Simulation summary

formula	symmetry	experimental value	method	result
Ba2SrInO	P4/mmm	-	PBEsol	density 5.40 g/cm³; states at Fermi level 0.74 per eV per atom
diiron trioxide (Fe2O3)	Cmc21, no. 36	Fe2O3 (R-3c): density 5.1 g/cm³ (293 K)	r2SCAN+U	density 4.97 g/cm³; energy above competing phases 48 meV/atom
Co2KF6	Pmn21, no. 31	-	r2SCAN+U	density 3.64 g/cm³; energy above competing phases 34 meV/atom
ZnSr2O2Cl2	I4/mmm, no. 139	-	r2SCAN	density 4.52 g/cm³; energy above competing phases 11 meV/atom; cohesive energy 4.47 eV/atom
MgSn	P4/mmm	-	r2SCAN	density 5.06 g/cm³; energy above competing phases 116 meV/atom; cohesive energy 2.57 eV/atom; states at Fermi level 0.38 per eV per atom
Heusler Ni2MgSb	-	-	PBE	density 7.40 g/cm³; energy above competing phases 78 meV/atom; cohesive energy 3.65 eV/atom; states at Fermi level 0.45 per eV per atom
Pt2NiFeMn	Cm, no. 8	-	r2SCAN	density 13.58 g/cm³; energy above competing phases 146 meV/atom; cohesive energy 5.10 eV/atom; states at Fermi level 0.53 per eV per atom
hexagonal caesium tetrafluoroaluminate	-	-	PBE	density 3.85 g/cm³; energy above competing phases 7 meV/atom; cohesive energy 4.80 eV/atom
LiRhGe	P4/nmm	-	r2SCAN	density 6.05 g/cm³; cohesive energy 4.24 eV/atom; states at Fermi level 0.20 per eV per atom
NiCa	Pm-3m, no. 221	-	r2SCAN	density 4.14 g/cm³; cohesive energy 3.25 eV/atom; states at Fermi level 0.37 per eV per atom
Sn2OICl	Cmme, no. 67	-	r2SCAN+rVV10	density 5.53 g/cm³; energy above competing phases 76 meV/atom; cohesive energy 3.55 eV/atom
2H-AlAuO2	P63/mmc, no. 194	-	r2SCAN	density 9.55 g/cm³; energy above competing phases 14 meV/atom; cohesive energy 5.26 eV/atom
Fe4Na3O8	P1, no. 1	-	r2SCAN	density 3.25 g/cm³; energy above competing phases 53 meV/atom; cohesive energy 4.65 eV/atom
ZnLaNTe	P4/nmm, no. 129	-	r2SCAN	density 5.91 g/cm³; energy above competing phases 269 meV/atom; cohesive energy 4.00 eV/atom; states at Fermi level 0.31 per eV per atom
InCuSiS4	I-4, no. 82	-	r2SCAN	density 3.64 g/cm³; energy above competing phases -7 meV/atom; cohesive energy 3.95 eV/atom
rhodium orthovanadate (RhVO4)	Cmm2, no. 35	-	r2SCAN	density 5.90 g/cm³; cohesive energy 5.41 eV/atom; states at Fermi level 0.113 per eV per atom